First-principles data

Compound	Symmetry	Case	Functional	Remark	Result
NbAs	I4₁md	freestanding 2.95-nm-thick (001)-oriented thin film, 20 atomic layers, unlike faces with the top one Nb-terminated, with 8.3 H atoms/nm² adsorbed in an ordered layer on the top face	DFT (r2SCAN)	magnetic here, unlike the bulk, perhaps spuriously; not relaxed again in its lowest spin state	H height above the topmost atom of the film 1.15 Å; shortest H(ads)–Nb interatomic distance 2.08 Å
TiSi₂	Fddd	freestanding 2.98-nm-thick (001)-oriented thin film, with a the shortest axis and c the longest, 14 atomic layers, with 5.1 H atoms/nm² adsorbed in an ordered layer on the top face	DFT (r2SCAN)	-	H height above the topmost atom of the film 1.15 Å; shortest H(ads)–Si interatomic distance 1.65 Å; shortest H(ads)–Ti interatomic distance 1.99 Å